Calculated properties

r2SCAN ΔSCF run on low-density amorphous structure of InGaZnO4 at 4.75 grams per cubic centimetre, O atom (of a hydroxyl; neighbours Zn at 1.96 Å (which has 4 O), Zn at 2.02 Å (4 O), In at 2.52 Å (5 O); H at 0.963 Å; 0.96 Å from the defect) at interstitial H (charge +1; as a hydroxyl; nearest metals Zn at 2.6 Å, Zn at 2.6 Å and In at 3.1 Å) (remark: a learned potential made the glass; without the cell's charged background, about 0.2 eV higher per unit of positive charge) finished: O 1s core-level shift (CLS) from the mean O binding energy in the pristine film = 2.17 eV